Within PBEsol on HSE06 geometries, an O vacancy (charge +2; 0.9 Å into the amorphous SiO2 from the SiO2/HfO2 interface nearest the channel's upper face; nearest its centre are O at 2.4 Å, O at 2.4 Å and Si at 2.9 Å) in a stack of HfO2/SiO2 (IL)/Si(001) (remark: atoms' shifts narrowly missed their lab check; one small model of the interface; includes a wider rearrangement of the stack; atoms move off their sites; a lower structure may be missing) is found to have a defect-induced O 1s BE shift in the initial-state approximation (one atom, 3.1 Å from the defect center) of 0.35 eV, a defect-induced Hf 4f BE shift in the initial-state approximation (one atom, 3.1 Å from the defect center) of 0.40 eV, a defect-induced O 1s BE shift in the initial-state approximation (one atom, 3.2 Å from the defect center) of -0.18 eV, a defect-induced Si 2p BE shift in the initial-state approximation (one atom, 3.2 Å from the defect center) of 0.57 eV, a defect-induced O 1s BE shift in the initial-state approximation (one atom, 3.3 Å from the defect center) of 0.27 eV and a defect-induced O 1s BE shift in the initial-state approximation (one atom, 3.4 Å from the defect center) of 0.75 eV.
Within PBEsol on HSE06 geometries, interstitial H (charge +1; 3.1 Å into the amorphous SiO2 from the interface; nearest its centre are H at 0.0 Å, O at 1.0 Å and Si at 2.3 Å) in a stack of N-incorporated SiO2 on 4H-SiC(11-20) (remark: atoms' shifts narrowly missed their lab check; one small model of the interface) is found to have a defect-induced O 1s BE shift in the initial-state approximation (one atom, 2.9 Å from the defect center) of 1.24 eV, a mean defect-induced chemical shift of the oxygen 1s binding energy (initial state, 2 atoms at 3.0 Å from the defect centre) of 1.19 eV, a defect-induced O 1s BE shift in the initial-state approximation (one atom, 3.1 Å from the defect center) of 0.70 eV, a defect-induced Si 2p BE shift without final-state effects (one atom 3.3 Å from the defect center, lower signed value of the 2 site types there) of 0.68 eV, a defect-induced initial-state Si 2p binding-energy shift for one atom 3.3 Å from the defect center (higher-valued of 2 site types at that distance) of 0.87 eV and a defect-induced Si 2p BE shift in the initial-state approximation (one atom, 3.4 Å from the defect center) of 0.83 eV.